Rb₂AuSb (Cmcm) / HSEsol / net magnetic moment μ 0.0 Bohr magnetons per atom
Eu₃Ga₅ (Cmcm) / PBE / net magnetic moment μ 2.6 Bohr magnetons per atom
LiCoFe₄O₈ (Cm) / r2SCAN+U / net magnetic moment μ 1.0 Bohr magnetons per atom
CeBC (C2/m) / r²SCAN / net magnetic moment μ 0.0 Bohr magnetons per atom
Rb2MnGaO4 (I-4) / PBE / net magnetic moment μ 0.0 Bohr magnetons per atom
HgCo(SeCN)4 (I-4) / r²SCAN (remark: the magnetic order is undecided) / net magnetic moment μ 0.2 Bohr magnetons per atom
Rh₃TiTe₆ (P3̄1c) / PBEsol / net magnetic moment μ 0.0 Bohr magnetons per atom
NaLu3MnF12 (P3) / r²SCAN (remark: the magnetic order is undecided) / net magnetic moment μ 0.3 Bohr magnetons per atom